First-principles data

[HSE06-D3(BJ)//r2SCAN+rVV10] PbF2(111) in the β phase, reaction Pb(acac)* + F* + Sn(acac)2(g) → Pb(acac)2* + SnF(acac)(g) at a top Pb atom (originally bonded to 7 F), surface area of 1.35 nm² per cell (remark: not checked against measurements; a state may be metastable; may include a rearrangement of the surface): reaction energy of ligand uptake = -0.26 eV
[r2SCAN+rVV10] wurtzite-phase ZnO in which selenium occupies 8.33% of the anion positions, no applied stress, Zn48O44Se4 supercell, polarity inversion in 48 f.u. via the lowest-energy unconstrained route found (remark: not checked against measurements): ferroelectric switching barrier = 66.9 meV per formula unit